Computed values

amorphous InGaZnO4 (a-InGaZnO4), Ga atom (bonded to 4 O at 1.83 to 1.93 Å), undefected host, quenched structure no. 6 by LAK on r²SCAN geometries (remark: such values missed their lab check; a learned potential made the glass) → ⁷¹Ga quadrupolar coupling constant C_Q 17.5 MHz